{"formula": "Nb2AlC MAX phase", "sg": "No. 194", "case": "on the lattice of Nb2GaC", "xc": "PET-OMat-S (machine-learned potential)", "C44 [GPa]": 130.1}
{"formula": "CdMn3Te4", "sg": "No. 164", "xc": "DFT (PBE)", "total magnetic moment per atom [μB per atom]": 0.62}
{"formula": "Ta3Nb2C5", "sg": "R-3m", "case": "+1% biaxial strain in the (0001) plane", "xc": "DFT (PBEsol)", "electronic DOS in a window of about ±0.2 eV centered on the Fermi energy [states/eV per atom]": 0.346, "E_strained − E_unstrained [meV atom⁻¹]": 4.257, "mean in-plane normal stress in the tension-positive convention [GPa]": 6.172}
{"formula": "Ca3AsSb", "sg": "Pm-3m", "case": "-1.2% uniaxial strain along [110]", "xc": "PET-OMat-S (machine-learned potential)", "cell volume per atom [A^3/atom]": 33.0}
{"formula": "In2AlSb3", "sg": "C2221", "xc": "SCAN", "remark": "doubtful: it includes the strain energy of another functional's geometry", "relative energy E_rel (reference: I-4m2 ordering) [meV atom⁻¹]": -5.200}
{"formula": "In4GaNSb4", "sg": "No. 8", "xc": "rSCAN", "electronic DOS in a window of about ±0.2 eV centered on the Fermi energy [states/eV per atom]": 0.083}
{"formula": "GeBiSbTe4", "case": "nanosheet", "xc": "DFT (LDA)", "calculated band gap [eV]": 0.40}
{"formula": "HfZrTiN3", "sg": "No. 44", "xc": "vdW-DF-C09", "cell volume per atom [A^3/atom]": 11.0}
{"formula": "Sn2SeTe", "case": "nanosheet, +1% biaxial strain in its plane", "xc": "HSE06@PBE", "remark": "doubtful: the k-points may have missed a band edge, or a crossing of bands", "E_vac − E_VBM [eV]": 4.56}
{"formula": "ZrSiO4", "sg": "F-43m", "xc": "GW (G₀W₀@LDA)", "calculated E_g^dir [eV]": 7.281}
{"formula": "α-Sn", "sg": "Fd-3m", "case": "-1% biaxial strain in the (001) plane", "xc": "PBE+D3(BJ)", "electronic DOS in a window of about ±0.2 eV centered on the Fermi energy [states/eV per atom]": 0.061, "E_strained − E_unstrained [meV atom⁻¹]": 1.272, "mean in-plane normal stress in the tension-positive convention [GPa]": -0.587}
{"formula": "Ba2TiPbO6", "sg": "No. 38", "case": "+1.5% biaxial strain in the (001) plane", "xc": "DFT (r2SCAN)", "cell volume per atom [A^3/atom]": 14.9}
{"formula": "IrPt2", "sg": "No. 71", "xc": "revTPSS", "mean Fermi speed [10⁵ m/s]": 3.576}
{"formula": "VMo3S6Se2", "sg": "Pm", "xc": "DFT (LDA)", "remark": "doubtful: it includes the strain energy of another functional's geometry", "formation energy from the elements [eV/atom]": -1.04}
{"formula": "WN", "sg": "No. 186", "xc": "SevenNet-l3i5 (machine-learned potential)", "formation energy from the elements [eV/atom]": -0.26, "measured": "WN (δ, WC-type, P-6m2): formation enthalpy -0.127 eV/atom (298 K)"}
{"formula": "YFe2", "sg": "P63/mmc", "case": "+0.75% biaxial strain in the (0001) plane", "xc": "DFT (PBE)", "electronic DOS in a window of about ±0.4 eV centered on the Fermi energy [states/eV per atom]": 1.037, "spin polarization around the Fermi energy [%]": -17.57, "max. atomic spin moment m_s [μB]": 1.826, "measured": "unstrained YFe2 (MgCu2 type, Fd-3m): ordered moment 1.77 μB (for Fe)"}
{"formula": "BiAlO3", "sg": "No. 167", "xc": "DFT (LDA)", "cell volume per atom [A^3/atom]": 10.5}
{"formula": "PtCu3Sn4", "sg": "No. 10", "xc": "PET-OMat-S (machine-learned potential)", "cell volume per atom [A^3/atom]": 19.8}
{"formula": "Li2S", "sg": "No. 225", "case": "at 4 GPa", "xc": "DFT (PBEsol)", "remark": "doubtful", "a [Å]": 5.544, "average nearest-neighbor distance [Å]": 2.401, "measured": "Li2S (fluorite, Fm-3m) at ambient pressure: a = 5.71 Å (X-ray diffraction)"}
{"formula": "TaMoAs2I2", "sg": "No. 8", "case": "-2% uniaxial strain along [010]", "xc": "PBE+D3(BJ)", "remark": "doubtful", "electronic DOS in a window of about ±0.2 eV centered on the Fermi energy [states/eV per atom]": 0.398}
{"formula": "Cd4ZnSe4Te", "sg": "No. 160", "case": "-1% uniaxial strain along [0001]", "xc": "MACE-MPA-0+D3(BJ) (machine-learned potential)", "E_strained − E_unstrained [meV atom⁻¹]": 0.503, "uniaxial stress (tension positive) [GPa]": -0.554}
{"formula": "MgZnO2", "sg": "P3m1", "case": "+1% biaxial strain in the (0001) plane, other dimensions held", "xc": "rigid-ion Morse (force field)", "E_strained − E_unstrained [meV atom⁻¹]": 2.261, "mean in-plane normal stress in the tension-positive convention [GPa]": 2.998}
{"formula": "PbSi3C2Ge2", "sg": "Cm", "xc": "DFT (PBE)", "electronic DOS in a window of about ±0.2 eV centered on the Fermi energy [states/eV per atom]": 0.247}
{"formula": "Sn2S3Se", "sg": "No. 26", "case": "+1.2% uniaxial strain along [010]", "xc": "PBE+D3(BJ)", "a [Å]": 3.700, "b-axis lattice constant [Å]": 6.491, "lattice parameter c [Å]": 11.78, "mass density [g/cm3]": 4.845, "average nearest-neighbor distance [Å]": 2.610, "shortest S–neighbor distance in the first coordination shell [Å]": 2.587}